Computed values

Calculations on DyCd2SbO6 [R3] with r2SCAN meta-GGA yield an electron effective mass in the ab plane of 0.29 mₑ and a m$_e$* along c of 0.32 mₑ.

Calculations on B$_2$O$_6$PbTi [R-3, no. 148] with r2SCAN meta-GGA yield an electron effective mass in the ab plane of 2.9 mₑ and a m$_e$* along c of 12 mₑ.

With r2SCAN+U, we obtain for aeschynite-type CrO$_6$WY a m$_e$* along c of 0.69 mₑ, an electron effective mass m$_e$* along the a direction of 3.1 mₑ and a conduction-band effective mass along b of 6.8 mₑ.

With r2SCAN meta-GGA, we obtain for 6H-perovskite Ba$_3$O$_9$Os$_2$Zn an electron effective mass in the ab plane of 6.3 mₑ.

Calculations on Y2Zr2O7 [C2/m] with r2SCAN meta-GGA yield an electron mass 13° off the ab-plane normal of 0.48 mₑ, a conduction-band effective mass along b of 0.54 mₑ and an effective mass of electrons at an angle of 13° to the crystallographic a axis of 0.56 mₑ.

Calculations on Ga$_2$P$_4$Sr$_3$ [Pnnm, no. 58] with r2SCAN+rVV10 yield a m$_e$* along c of 0.14 mₑ, an electron effective mass m$_e$* along the a direction of 1.3 mₑ and a conduction-band effective mass along b of 1.7 mₑ.

Calculations on Cl$_2$H$_2$HgS [Cmc2$_1$, no. 36] with r2SCAN+rVV10 yield a m$_e$* along c of 0.46 mₑ, a conduction-band effective mass along b of 0.50 mₑ and an electron effective mass m$_e$* along the a direction of 0.71 mₑ.

With r2SCAN meta-GGA, we obtain for CeHo$_2$Na$_3$S$_6$ [C2/m, no. 12] a conduction-band effective mass along b of 0.77 mₑ, an electron effective mass m* along a direction tilted 6° from the reciprocal axis a* of 0.79 mₑ and an effective mass m$_n$* for electrons 6° away from the c axis of 0.85 mₑ.

Calculations on CuSe$_3$SmSr [Cmcm, no. 63] with r2SCAN+rVV10 yield an electron effective mass m$_e$* along the a direction of 0.35 mₑ, a conduction-band effective mass along b of 1.0 mₑ and a m$_e$* along c of 1.0 mₑ.

Calculations on Mg$_2$MnO$_6$W [R3, no. 146] with r2SCAN+U yield an electron effective mass in the ab plane of 2.2 mₑ and a m$_e$* along c of 14 mₑ.

Calculations on Ni$_2$O$_4$Zn [I4$_1$/a, no. 88] with r2SCAN+U yield an electron effective mass in the ab plane of 0.93 mₑ and a m$_e$* along c of 2.1 mₑ.

With r2SCAN meta-GGA, we obtain for CrLa$_2$S$_6$Sc [P2$_1$/c, no. 14] a conduction-band effective mass along b of 0.73 mₑ, an electron effective mass m$_e$* along the a direction of 0.82 mₑ and an effective mass of electrons along the ab-plane normal of 2.3 mₑ.

Calculations on Rb2TiSeS2 [P-1] with r2SCAN+rVV10 yield an effective mass of electrons at an angle of 4° to the crystallographic a axis of 7.2 mₑ and an electron effective mass along a direction 12° from [01−1] of 45 mₑ.

With r2SCAN meta-GGA, we obtain for Mn$_2$S$_8$Ti$_3$ [C2/m, no. 12] a conduction-band effective mass along b of 0.42 mₑ, an effective mass m$_n$* for electrons 7° away from the c axis of 1.1 mₑ and an electron effective mass m* along a direction tilted 7° from the reciprocal axis a* of 8.2 mₑ.

With r2SCAN+rVV10, we obtain for Pt$_2$Se$_3$Te [C2/m, no. 12] a conduction-band effective mass along b of 0.31 mₑ, an effective mass m$_n$* for electrons 14° away from the c axis of 0.51 mₑ and an electron effective mass m* along a direction tilted 14° from the reciprocal axis a* of 1.3 mₑ.

Calculations on Br$_5$FeKLi [C2/c, no. 15] with r2SCAN+U+rVV10 yield an electron mass 17° off the ab-plane normal of 20 mₑ.

With r2SCAN+rVV10, we obtain for Cl$_8$NbOP [Pnma, no. 62] an electron effective mass m$_e$* along the a direction of 20 mₑ, a conduction-band effective mass along b of 39 mₑ and a m$_e$* along c of 46 mₑ.

Calculations on Fr$_3$H$_5$K$_2$ [C2/m, no. 12] with r2SCAN+rVV10 yield an effective mass m$_n$* for electrons 11° away from the c axis of 0.54 mₑ and an effective electron mass m*$_e$ (⊥ to that direction) of 0.43 mₑ.

With r2SCAN+rVV10, we obtain for KMgNaTe$_2$ [I-4m2, no. 119] an electron effective mass in the ab plane of 0.23 mₑ and a m$_e$* along c of 0.26 mₑ.

With r2SCAN+rVV10, we obtain for GeInSe$_3$ [P-31m, no. 162] an electron effective mass in the ab plane of 0.12 mₑ and a m$_e$* along c of 0.20 mₑ.

With r2SCAN+U, we obtain for CrF$_6$Rb [R-3, no. 148] an electron effective mass in the ab plane of 12 mₑ and a m$_e$* along c of 16 mₑ.

Calculations on Au$_2$Br$_8$Ca [I422, no. 97] with r2SCAN+rVV10 yield an electron effective mass in the ab plane of 0.66 mₑ and a m$_e$* along c of 0.34 mₑ.

With r2SCAN meta-GGA, we obtain for Ag$_2$Cr$_2$GeS$_6$ [C2/m, no. 12] an effective mass of electrons at an angle of 12° to the crystallographic a axis of 1.3 mₑ, a conduction-band effective mass along b of 2.6 mₑ and an electron mass 12° off the ab-plane normal of 4.6 mₑ.

With r2SCAN meta-GGA, we obtain for FKSZn [P6$_3$mc, no. 186] an electron effective mass in the ab plane of 0.23 mₑ and a m$_e$* along c of 0.71 mₑ.

Calculations on AgGa$_4$InTe$_8$ [C2, no. 5] with r2SCAN+rVV10 yield a m$_e$* along c of 0.15 mₑ, an electron effective mass m$_e$* along the a direction of 0.18 mₑ and a conduction-band effective mass along b of 0.23 mₑ.

Calculations on MnNa$_2$Pa$_2$Se$_6$ [C2/m, no. 12] with r2SCAN+rVV10 yield an effective mass of electrons at an angle of 2° to the crystallographic a axis of 3.1 mₑ, a conduction-band effective mass along b of 4.2 mₑ and an electron mass 2° off the ab-plane normal of 11 mₑ.

Calculations on AgNa$_2$O$_2$Rb [Pnnm, no. 58] with r2SCAN meta-GGA yield a conduction-band effective mass along b of 0.65 mₑ, a m$_e$* along c of 1.0 mₑ and an electron effective mass m$_e$* along the a direction of 1.1 mₑ.

Calculations on BaCd$_2$F$_8$Sr [I-4, no. 82] with r2SCAN meta-GGA yield an electron effective mass in the ab plane of 0.56 mₑ and a m$_e$* along c of 0.54 mₑ.

With r2SCAN+rVV10, we obtain for C$_{20}$H$_8$Cl$_2$N$_4$O$_4$ [P2$_1$/c, no. 14] an electron effective mass m$_e$* along the a direction of 3.8 mₑ and a conduction-band effective mass along b of 32 mₑ.

Calculations on AsCCrLi$_2$O$_7$ [P2$_1$/m, no. 11] with r2SCAN+U yield a conduction-band effective mass along b of 0.41 mₑ, an electron effective mass along a direction 14° from [101] of 8.9 mₑ and an electron effective mass along a direction 15° from [10−1] of 16 mₑ.

Calculations on Au$_2$O$_4$Sc [C2/c, no. 15] with r2SCAN meta-GGA yield an electron mass 12° off the ab-plane normal of 2.5 mₑ, a conduction-band effective mass along b of 3.7 mₑ and an effective mass of electrons at an angle of 12° to the crystallographic a axis of 3.8 mₑ.

With r2SCAN+U, we obtain for BaCo$_2$F$_8$Zn [P-1, no. 2] an electron effective mass along a direction 20° from [1−11] of 0.83 mₑ, an electron effective mass along a direction 16° from [111] of 1.0 mₑ and an electron effective mass along a direction 19° from [10−1] of 1.2 mₑ.